First-principles data

Q: What does HSE06 hybrid DFT give for Cs8Cd7In8CrF48 (P1)?
A: The theoretical electronic band gap is 1.59 eV.